Simulation summary

| formula | symmetry | system | functional | remark | substitutional energy [eV] |
|---|---|---|---|---|---|
| wolframite-type MgWO₄ | - | In-for-Mg substitution (In_Mg), 1 in 4 | PBEsol | - | 4.00 |
| BaBiO3 | P-1 | Pb substituting for Bi (site 2 of 2), 1 in 6 | HSE06 | doubtful: the cell isn't fully relaxed | 0.83 |
| Pt1 S1 Se2 Y4 | P2/m, monoclinic | Hf-for-Y substitution (Hf_Y) (next to 2 Pt, 1 S and 3 Se), 1 in 16 | r2SCAN | - | 1.44 |
| Mn-Fe-Sn compound Mn₂FeSn₃ | Cmmm, orthorhombic | Cd-for-Sn substitution (Cd_Sn) (site 1 of 2), 1 in 18 | LDA | doubtful: it includes the strain energy of another functional's geometry | 1.28 |
| Cu2Al2STe3 | C2 | Sb substituting for S, 1 in 4 | HSE06 | doubtful: it includes the strain energy of another functional's geometry | 2.42 |
| FeB (iron boride) | Cmcm, orthorhombic | Bi-for-Fe substitution (Bi_Fe), 1 in 12 | HSE06 | doubtful | 6.73 |
| Al2 As3 Ga3 Sb2 | Cm, monoclinic | Si-for-As substitution (Si_As) (next to 1 Al and 3 Ga), 1 in 9 | PET-OMat-S (machine-learned potential) | - | 1.04 |
| Ba₂Ir₃O₉ (barium iridium oxide) | I23, cubic | Ru-for-Ir substitution (Ru_Ir), 1 in 6 | HSE06 | - | -0.66 |
| Ba2LaRuO6 | R-3 | Ti substituting for La, 1 in 4 | PET-OMat-S (machine-learned potential) | not the ground state | 0.68 |
| La2Pt3GaSi4 | C222 | Lu substituting for La, 1 in 6 | r2SCAN | - | 0.86 |
| CrAlF₆ (chromium aluminum fluoride) | P3̄1c, trigonal | In-for-Al substitution (In_Al), 1 in 6 | r²SCAN+rVV10 | - | 4.59 |
| C1 Cs1 F1 O3 Sr1 | Amm2, orthorhombic | La-for-Sr substitution (La_Sr), 1 in 4 | r2SCAN | - | 1.82 |
| Br3 Cl1 Os1 | Cc, monoclinic | Fe-for-Os substitution (Fe_Os), 1 in 6 | r²SCAN+rVV10 | - | -1.98 |
| Co2B | I4/mcm | Al substituting for B, 1 in 8 | LDA | - | 1.74 |
| rhombohedral NaN₃ | - | O-for-N substitution (O_N) (4-fold site), 1 in 39 | r2SCAN | doubtful: the cell's symmetry or starting geometry may have kept it from a lower structure | 1.09 |
| Ga2 S2 Te1 | I4₁md, tetragonal | Sn-for-Te substitution (Sn_Te), 1 in 6 | r2SCAN | - | 1.96 |